We ran PBEsol + Boltzmann transport on ε-InAu3 (with the a axis shorter than b) (remark: the same calculation in r2SCAN missed its lab check) and found that its electron-phonon resistivity at 673 K along [100] is 16.9 μΩ-cm, its ρph along the b axis at 673 K is 23.5 μΩ-cm, its phonon-limited electrical resistivity along c at 673 K is 24.4 μΩ-cm and its direction-averaged phonon-limited resistivity at 673 K is 21.0 μΩ-cm.
We ran r2SCAN + Boltzmann transport on ε-Ti2N (remark: this method missed its lab check) and found that its electron-phonon resistivity at 673 K along [100] is 99.7 μΩ-cm, its phonon-limited electrical resistivity along c at 673 K is 35.0 μΩ-cm and its direction-averaged phonon-limited resistivity at 673 K is 61.7 μΩ-cm.
We ran r2SCAN with spin–orbit coupling + Boltzmann transport on Rh3LuB2 (P6/mmm) (remark: the same calculation in r2SCAN missed its lab check; the mean free path is too short for Boltzmann transport to be reliable) and found that its electron-phonon resistivity at 673 K along [100] is 223 μΩ-cm, its phonon-limited electrical resistivity along c at 673 K is 39.3 μΩ-cm and its direction-averaged phonon-limited resistivity at 673 K is 87.2 μΩ-cm.
When θ-TaN is calculated with r2SCAN with spin–orbit coupling + Boltzmann transport (remark: the same calculation in r2SCAN missed its lab check), the electron-phonon resistivity at 673 K along [100] is 62.6 μΩ-cm, the phonon-limited electrical resistivity along c at 673 K is 69.8 μΩ-cm and the direction-averaged phonon-limited resistivity at 673 K is 64.8 μΩ-cm.
We ran r2SCAN + Boltzmann transport on Al3Pt2 (P-3m1) (remark: this method missed its lab check) and found that its electron-phonon resistivity at 673 K along [100] is 12.4 μΩ-cm, its phonon-limited electrical resistivity along c at 673 K is 22.7 μΩ-cm and its direction-averaged phonon-limited resistivity at 673 K is 14.6 μΩ-cm.
When D022 NbAl3 (D022 structure) is calculated with r2SCAN with spin–orbit coupling + Boltzmann transport (remark: the same calculation in r2SCAN missed its lab check), the electron-phonon resistivity at 673 K along [100] is 62.6 μΩ-cm, the phonon-limited electrical resistivity along c at 673 K is 40.2 μΩ-cm and the direction-averaged phonon-limited resistivity at 673 K is 52.8 μΩ-cm.
When Al3Os2 (I4/mmm) is calculated with r2SCAN + Boltzmann transport (remark: this method missed its lab check), the electron-phonon resistivity at 673 K along [100] is 24.5 μΩ-cm, the phonon-limited electrical resistivity along c at 673 K is 102 μΩ-cm and the direction-averaged phonon-limited resistivity at 673 K is 32.8 μΩ-cm.
We ran r2SCAN + Boltzmann transport on Rh3Y2Ge (R-3m) (remark: this method missed its lab check) and found that its electron-phonon resistivity at 673 K along [100] is 93.1 μΩ-cm, its phonon-limited electrical resistivity along c at 673 K is 38.1 μΩ-cm and its direction-averaged phonon-limited resistivity at 673 K is 62.9 μΩ-cm.